Task: estimate the HSE result for the point defect Ta_i in diamond cubic Si (charge 0, spin 1/2, about C3v symmetry, nucleus: Si with 4 Si at 2.35 to 2.36 Å, 6.09 Å from the atom with the most spin, mean of 6 alike) (remark: sensitive to the k-mesh; the isotropic part lacks core polarization).
Answer: A_iso(²⁹Si) -7.62 MHz and axial component b of the ²⁹Si hyperfine tensor (A∥ = a + 2b) -0.51 MHz